Simulation summary

At the LDA level, TiF2Cl2 (Cmmm) (+0.5% biaxial strain in the (010) plane) (remark: doubtful) shows a hole effective mass (harmonic mean over directions) of 1.432 m0.
At the vdW-DF level, trigonal ordered In0.5Sc0.5N (P3m1) shows a hole effective mass (harmonic mean over directions) of 1.049 m0.
At the PBE level, CaGe2O5 (P-1) (+3% uniaxial strain along [010], other dimensions held) shows a hole effective mass (harmonic mean over directions) of 2.954 m0, a total energy per atom referenced to zero strain of 7.332 meV/atom and a longitudinal stress in uniaxial tension (+) or compression (−) of 6.457 GPa.
According to PW91, LaYO3 (P3m1) (+2.4% biaxial strain in the (0001) plane) (remark: doubtful) has a hole effective mass (harmonic mean over directions) of 1.270 m0.